Calculated properties

At the r2SCAN+rVV10 with HSE06 band edges level, BaNb₄O₆ (100)/cubic zinc sulfide (110) (remark: this method failed a lab check: a barrier's change between two metals on one substrate) shows an electron barrier of 0.998 eV and a hole barrier of 2.41 eV. At the r2SCAN meta-GGA level, CdZn₄S₅ (100) (I4̄, no. 82) shows a surface energy of 0.7 J/m². According to r2SCAN+rVV10, cubic hafnium oxide (110) on magnesium niobate (010) has a work of separation of 2.03 J/m², a shortest distance across of 1.88 Å and an interface dipole of -0.949 eV. According to r2SCAN+rVV10 with HSE06 band edges, a germanium (100)/ErNiSb (100) stack (remark: 4f levels left out) has a valence offset (film less substrate) of 0.164 eV and a conduction offset (film less substrate) of 0.438 eV. At the r2SCAN+rVV10 level, iron diselenide (101) on bismuth disulfide (101̄) shows a work of separation of 0.799 J/m², a shortest distance across of 2.29 Å and an interface dipole of -0.468 eV. At the HSE06 with spin-orbit coupling where it matters, at 300 K level, barium trisulfide (P4̄2₁m, no. 113) shows a density-of-states mass of the holes in HSE06 of 1.62 mₑ. According to r2SCAN with HSE06 band edges, the silica–nickel interface (remark: a learned potential made the glass; doubtful) has a hole barrier of 4.70 eV. At the r2SCAN+rVV10 level, titanium aluminide (110) on silver copper sulfide (010) shows a shortest distance across of 2.44 Å and an interface dipole of -0.514 eV.